The reaction AlCl3(NH3)2* + 3 H* (on O) → Al vacancy holding 3 H + AlCl3(NH3)2(g) at a top Al atom (originally bonded to 3 O) on Al2O3(0001) (α phase, bare surface) (1.37 nm² cell) was studied in HSE06-D3(BJ)//r²SCAN+rVV10 (remark: not checked against measurements; a state may be metastable), where its E_des of the etch product equals 3.47 eV.